| Compound | Space group | Method | Remark | Formation energy [eV/atom] |
|---|---|---|---|---|
| orthorhombic PtIrRuTi | Pmmm | TPSS | - | -0.64 |
| orthorhombic IrPTe | Pca21 | BEEF-vdW | - | -0.45 |
| rhombohedral ordered AlAs0.6P0.4 | R3m | HSE06 hybrid DFT | - | -0.66 |
| monoclinic Pt3PdTe4 | C2/m | DFT-LDA | doubtful: it includes the strain energy of another functional's geometry | -0.26 |